According to DFT-r2SCAN, tetragonal Y₃HfRh₄ [P4/mmm, No. 123] has a density ρ of 9.23 g/cm3, a decomposition energy (negative if stable) of 6 meV per atom, a cohesive energy of 5.95 eV/atom and a total density of states (TDOS) at E_F of 0.50 per eV per atom. At the r²SCAN+rVV10 level, tetragonal Ra₂Ca₂Bi₂S [I4/mmm, No. 139] shows a density ρ of 6.22 g/cm3, a decomposition energy (negative if stable) of -33 meV per atom and a cohesive energy of 3.78 eV/atom. At the DFT-PBEsol level, rhombohedral La₂C [R3̄m, No. 166] shows a density ρ of 6.04 g/cm3, a decomposition energy (negative if stable) of -20 meV per atom and a total density of states (TDOS) at E_F of 0.64 per eV per atom. At the r²SCAN+rVV10 level, cubic Mg₃InN [Pm3̄m, No. 221] shows a density ρ of 4.07 g/cm3, a decomposition energy (negative if stable) of 95 meV per atom, a cohesive energy of 3.03 eV/atom and a total density of states (TDOS) at E_F of 0.26 per eV per atom.